Calculated properties

| Compound | Case | Method | Remark | ¹⁷O quadrupole coupling constant (C_Q) [MHz] | Quadrupolar asymmetry |
|---|---|---|---|---|---|
| a-InGaZnO4 obtained at a quenching rate of 270 K ps⁻¹ | O atom (bonded to 1 In and 3 Zn; 3.48 Å from the defect) at interstitial H (charge -1; as a hydroxyl; nearest metals Zn at 2.4 Å, Ga at 2.4 Å, Ga at 2.5 Å, In at 2.7 Å and Zn at 2.7 Å) | r²SCAN | such values missed their lab check; a learned potential made the glass; the structure isn't a minimum in HSE06; it may ionize in a larger cell; metals trap two of the electrons, and in HSE06 such forms are almost never as stable as charge +1; the sign means little, as η is near 1 | -1.00 | 0.97 |